Calculated properties

[r²SCAN] palladium lead phosphide Pd7PbP2 (I4/mmm, tetragonal), biaxial ε_∥ = +1.2%, (001) plane (remark: doubtful): density of states within about 0.2 eV of the Fermi energy = 0.431 states/eV per atom
[BEEF-vdW] Ta-Rh-Al compound TaRh2Al (P4/mmm, tetragonal), -3% [110] uniaxial strain: density of states within about 0.2 eV of the Fermi energy = 0.517 states/eV per atom, mean magnitude of the group velocity on the Fermi surface = 5.801 10⁵ m/s, strain energy = 9.257 meV atom⁻¹, σ (uniaxial, tension positive) = -6.365 GPa